DFT results

compound; space group; system; theory; remark; result
GaV₂C MAX phase(11-20); -; 5.8 Å thick; GAM; -; N(E) within ~0.2 eV of EF 0.616 states/eV per atom
trigonal Al₅GaAs₅Sb; P3m1, No. 156; P_Sb center, 1 out of 4; r2SCAN; -; substitution energy E_sub -1.17 eV
monoclinic NiPdScSi₃; C2/m, No. 12; Ag_Pd center, 1 out of 8; r2SCAN; -; substitution energy E_sub 1.60 eV
orthorhombic IrLu₂La₄Te₂; Amm2, No. 38; -; MACE-MPA-0 (machine-learned potential); -; highest Γ-point phonon frequency of the simulation cell 134.5 cm^-1
orthorhombic IrBaS₂; Cmcm, No. 63; -; HSE06; -; calculated energy band gap 0.00 eV
MgLa3Al2; P-3m1; (11-20) surface, 8.0 Å film; SOGGA; -; calculated energy band gap 0.00 eV
tetragonal PdLaSb₂(100); P4/nmm, No. 129; 6.7 Å thick; HSEsol; doubtful: it includes the strain energy of another functional's geometry; surface formation energy 1.03 J/m2
orthorhombic PdScSi(001); Pnma, No. 62; 7.5 Å thick; r2SCAN+SOC; -; N(E) within ~0.2 eV of EF 0.781 states/eV per atom